{"compound": "C1 N4 Ti5", "space_group": "Immm, #71", "method": "r²SCAN", "ρλ along the worst axis [×10⁻¹⁶ Ω m²]": 8.13}